Computed values

amorphous ternary oxide containing indium and zinc in a mole ratio of 1 to 5, Zn atom (bonded to 4 O; 2.71 Å from the defect) at an O vacancy with one H 2.6 Å away (charge +1; as H on metal; the missing O was bonded to 1 In and 3 Zn; the metals nearest to the vacant site are Zn at 2.4 Å, Zn at 2.6 Å, Zn at 2.7 Å, In at 2.9 Å and Zn at 3.1 Å)
functional: DFT-r2SCAN
remark: not checked against measurements; a learned potential made the glass; includes a lasting rearrangement of the glass; without the cell's charged background, about 0.2 eV higher per unit of positive charge; with the core hole its sign may differ
initial-state Zn 1s binding energy relative to the average for zinc in the defect-free film: 0.67 eV
initial-state ΔBE(Zn 1s) vs. the same atom without the defect: 0.59 eV

amorphous indium gallium zinc oxide with an atomic ratio of In:Ga:Zn = 2:1:3, Zn atom (bonded to 4 O; 3.90 Å from the defect) at an O vacancy holding one H (charge +1; as H on metal; the missing O was bonded to 2 In and 2 Zn; nearest metals Zn at 1.8 Å, In at 2.0 Å, In at 2.5 Å, Zn at 2.7 Å and In at 3.5 Å)
functional: DFT-r2SCAN
remark: not checked against measurements; a learned potential made the glass; without the cell's charged background, about 0.2 eV higher per unit of positive charge; with the core hole its sign may differ
initial-state Zn 1s binding energy relative to the average for zinc in the defect-free film: 0.09 eV
initial-state ΔBE(Zn 1s) vs. the same atom without the defect: 0.01 eV

amorphous ternary oxide containing gallium and zinc in a mole ratio of 1 to 1, Zn atom (bonded to 4 O; 2.95 Å from the defect) at an O vacancy (charge 0; the missing O was bonded to 2 Ga and 1 Zn; nearest metals Ga at 1.6 Å, Zn at 1.7 Å, Ga at 2.8 Å, Zn at 3.0 Å and Ga at 3.2 Å)
functional: DFT-r2SCAN
remark: not checked against measurements; a learned potential made the glass; with the core hole its sign may differ
initial-state Zn 1s binding energy relative to the average for zinc in the defect-free film: -0.43 eV
initial-state ΔBE(Zn 1s) vs. the same atom without the defect: -0.08 eV

amorphous ternary oxide containing indium and zinc in a mole ratio of 1 to 2, Zn atom (bonded to 4 O; 3.81 Å from the defect) at an O vacancy (charge 0; the missing O was bonded to 1 In and 3 Zn; nearest metals Zn at 1.6 Å, In at 1.6 Å, Zn at 2.2 Å, Zn at 2.8 Å and In at 3.3 Å)
functional: DFT-r2SCAN
remark: not checked against measurements; a learned potential made the glass; it may ionize in a larger cell; with the core hole its sign may differ
initial-state Zn 1s binding energy relative to the average for zinc in the defect-free film: -0.24 eV
initial-state ΔBE(Zn 1s) vs. the same atom without the defect: 0.03 eV

amorphous indium gallium zinc oxide with an atomic ratio of In:Ga:Zn = 4:1:1, Zn atom (bonded to 4 O; 2.46 Å from the defect) at an O vacancy holding two H (charge +2; as one H on metal and a hydroxyl; the missing O was bonded to 3 In and 1 Zn; nearest metals In at 2.1 Å, In at 2.3 Å, Zn at 2.3 Å, In at 2.6 Å and Ga at 3.3 Å)
functional: DFT-r2SCAN
remark: not checked against measurements; a learned potential made the glass; without the cell's charged background, about 0.2 eV higher per unit of positive charge; with the core hole its sign may differ
initial-state Zn 1s binding energy relative to the average for zinc in the defect-free film: 0.27 eV
initial-state ΔBE(Zn 1s) vs. the same atom without the defect: 0.47 eV

amorphous ternary oxide containing gallium and zinc in a mole ratio of 1 to 5, Zn atom (bonded to 4 O; 3.28 Å from the defect) at an O vacancy with one H 2.3 Å away (charge -1; as H on metal; the missing O was bonded to 2 Ga and 1 Zn; the metals nearest to the vacant site are Ga at 1.6 Å, Ga at 1.8 Å, Zn at 2.5 Å, Zn at 2.9 Å and Zn at 3.3 Å)
functional: DFT-r2SCAN
remark: not checked against measurements; a learned potential made the glass; metals trap two of the electrons, and in HSE06 such forms are almost never as stable as charge +1; without the cell's charged background, about 0.2 eV higher per unit of positive charge; with the core hole its sign may differ
initial-state Zn 1s binding energy relative to the average for zinc in the defect-free film: -0.31 eV
initial-state ΔBE(Zn 1s) vs. the same atom without the defect: -0.05 eV

amorphous ternary oxide containing gallium and zinc in a mole ratio of 1 to 2, Zn atom (bonded to 5 O; 3.58 Å from the defect) at an O vacancy holding one H (charge +1; as H on metal; the missing O was bonded to 1 Ga and 3 Zn; nearest metals Ga at 1.8 Å, Zn at 2.3 Å, Zn at 2.4 Å, Zn at 2.5 Å and Zn at 3.6 Å)
functional: DFT-r2SCAN
remark: not checked against measurements; a learned potential made the glass; without the cell's charged background, about 0.2 eV higher per unit of positive charge; with the core hole its sign may differ
initial-state Zn 1s binding energy relative to the average for zinc in the defect-free film: 0.20 eV
initial-state ΔBE(Zn 1s) vs. the same atom without the defect: -0.11 eV

amorphous ternary oxide containing indium and zinc in a mole ratio of 1 to 3, Zn atom (neighbours O at 1.91, 1.99 and 2.07 Å; H at 1.62 Å; nearest metal Zn at 2.74 Å; 1.62 Å from the defect) at interstitial H (charge -1; as H on metal; nearest metals Zn at 1.6 Å, Zn at 1.7 Å, Zn at 2.0 Å, Zn at 2.6 Å and Zn at 3.4 Å)
functional: DFT-r2SCAN
remark: not checked against measurements; a learned potential made the glass; usually not the lowest form at this charge; without the cell's charged background, about 0.2 eV higher per unit of positive charge; with the core hole its sign may differ
initial-state Zn 1s binding energy relative to the average for zinc in the defect-free film: 0.21 eV
initial-state ΔBE(Zn 1s) vs. the same atom without the defect: 0.18 eV